HSE06 on r2SCAN+rVV10 geometries run on La,W co-doped antipolar orthorhombic Pbca Hf0.5Zr0.5O2 with 12.5% La and 6.25% W on the cation sites, zero external stress, random alloy modelled by one Hf13Zr13La4W2O64 SQS (remark: not checked against measurements) finished: highest filled level relative to the polar Pca21 phase's (aligned at the anions) = 0.09 eV, lowest empty level relative to the polar Pca21 phase's (aligned at the anions) = -0.02 eV
HSE06 on r2SCAN+rVV10 geometries run on (Si,Sn)-codoped HfO2 in the non-polar Pbcn phase, with Si on 3.12% and Sn on 3.12% of cation sites, zero external stress, random alloy modelled by one Hf30SiSnO64 SQS (remark: not checked against measurements) finished: highest filled level relative to the polar Pca21 phase's (aligned at the anions) = -0.25 eV, lowest empty level relative to the polar Pca21 phase's (aligned at the anions) = 0.19 eV
HSE06 on r2SCAN+rVV10 geometries run on non-polar Pbcn phase of Hf0.75Zr0.25O2 with 6.25% of the cations replaced by Ga and 1.56% of the O sites vacant for charge compensation, zero external stress, random alloy modelled by one Hf23Zr7Ga2O63 SQS (remark: not checked against measurements) finished: highest filled level relative to the polar Pca21 phase's (aligned at the anions) = -0.30 eV, lowest empty level relative to the polar Pca21 phase's (aligned at the anions) = -0.17 eV
HSE06 on r2SCAN+rVV10 geometries run on charge-compensated Ba-doped tetragonal Hf0.75Zr0.25O2 (P42/nmc) with Ba on 6.25% of cation sites and vacancies on 3.12% of O sites, zero external stress, random alloy modelled by one Hf23Zr7Ba2O62 SQS (remark: not checked against measurements; the tetragonal cell is distorted, and is tetragonal only on average) finished: highest filled level relative to the polar Pca21 phase's (aligned at the anions) = -0.08 eV, lowest empty level relative to the polar Pca21 phase's (aligned at the anions) = 0.23 eV
HSE06 on r2SCAN+rVV10 geometries run on tetragonal Hf0.5Zr0.5O2 (P42/nmc) doped with carbon on 3.12% of the anion sites, charge-balanced by oxygen vacancies on 3.12% of the O sites, zero external stress, random alloy modelled by one Hf16Zr16C2O60 SQS (remark: not checked against measurements) finished: highest filled level relative to the polar Pca21 phase's (aligned at the anions) = -0.05 eV, lowest empty level relative to the polar Pca21 phase's (aligned at the anions) = 0.55 eV
HSE06 on r2SCAN+rVV10 geometries run on Si,Ti co-doped antipolar orthorhombic Pbca HfO2 with 3.12% Si and 3.12% Ti on the cation sites, zero external stress, random alloy modelled by one Hf30SiTiO64 SQS (remark: not checked against measurements) finished: highest filled level relative to the polar Pca21 phase's (aligned at the anions) = 0.07 eV, lowest empty level relative to the polar Pca21 phase's (aligned at the anions) = 0.05 eV
HSE06 on r2SCAN+rVV10 geometries run on N,F-codoped monoclinic HfO2 (P21/c) with N on 1.56% and F on 1.56% of anion sites, Hf32O62NF periodic cell, no epitaxial constraint, relaxed lattice (remark: not checked against measurements) finished: highest filled level relative to the polar Pca21 phase's (aligned at the anions) = -0.03 eV, lowest empty level relative to the polar Pca21 phase's (aligned at the anions) = -0.35 eV
HSE06 on r2SCAN+rVV10 geometries run on charge-compensated Pr-doped tetragonal Hf0.5Zr0.5O2 (P42/nmc) with Pr on 6.25% of cation sites and vacancies on 1.56% of O sites, zero external stress, random alloy modelled by one Hf15Zr15Pr2O63 SQS (remark: not checked against measurements; the tetragonal cell is distorted, and is tetragonal only on average; 4f levels left out) finished: highest filled level relative to the polar Pca21 phase's (aligned at the anions) = -0.08 eV, lowest empty level relative to the polar Pca21 phase's (aligned at the anions) = 0.63 eV
HSE06 on r2SCAN+rVV10 geometries run on non-polar orthorhombic (Pbcn) ZrO2 with S on 3.12% of the anion sites, Zr32O62S2 periodic cell, no epitaxial constraint, relaxed lattice (remark: not checked against measurements) finished: highest filled level relative to the polar Pca21 phase's (aligned at the anions) = -1.04 eV, lowest empty level relative to the polar Pca21 phase's (aligned at the anions) = 0.17 eV
HSE06 on r2SCAN+rVV10 geometries run on tetragonal (P42/nmc) ZrO2 with Sc on 9.38% of the cation sites and V on 9.38% of the cation sites, stress-free, one quasi-random Zr26Sc3V3O64 cell (remark: not checked against measurements) finished: highest filled level relative to the polar Pca21 phase's (aligned at the anions) = -0.05 eV, lowest empty level relative to the polar Pca21 phase's (aligned at the anions) = 0.47 eV